crystal	space group	functional	mean atomic volume [Å³/atom]
Nb2RhCu3Al2	P3m1	HSE06	14.6